When IrCo$_{2}$PdGa$_{4}$ [R-3m, No. 166] is calculated with MACE-MPA-0 (machine-learned potential), the volume is 13.4 Å³/atom.